First-principles data

- free-standing ZrO2 slab (parent phase: polar orthorhombic Pca21, orientation: (100), cation layers: 8), polar axis c, with 2 × (O replaced by 2 F) on each face per 26 Å² cell: r2SCAN+rVV10 (remark: not checked against measurements) surface energy γ (mean of both faces, relative to the crystal and free HF and H2O at 0 K) -1.10 J/m2, energy above the monoclinic bulk (space group P21/c), with HF and H2O referenced to the free molecules at 0 K -185.9 meV per cation, energy of the parent bulk crystal relative to the bulk monoclinic (P21/c) phase 34.8 meV per cation, total-energy change per oxygen atom of the bare film replaced by 2 F, with uptake of HF and release of H2O (exothermic if negative) -2.308 eV, magnitude of the vacuum-level offset between the two faces 0.00 eV, ionization energy shift with respect to the bare film (referenced to the bulk band edge, average of both faces) 1.59 eV